Calculated properties

unimolecular rate theory on PBE0-D3(BJ) predicts that gaseous ScBr3 (10 Pa in a N2 background of 100 Pa) (remark: the same calculation in ωB97M-V missed its lab check on main-group rates; the vapour is mostly oligomers, which may decompose faster; faster routes may be missing) has a lg(k_upper / s⁻¹) at 100 °C, one-step unimolecular decomposition via monomers, sum over channels of -51.3, a lg(k_upper / s⁻¹) at 200 °C, one-step unimolecular decomposition via monomers, sum over channels of -36.3, a lg(k_upper / s⁻¹) at 300 °C, one-step unimolecular decomposition via monomers, sum over channels of -26.6 and a lg(k_upper / s⁻¹) at 400 °C, one-step unimolecular decomposition via monomers, sum over channels of -19.9.